DFT results

DFT-PBEsol run on K2BaCd2Se4 in No. 12 finished: V/N = 32.0 Å^3/atom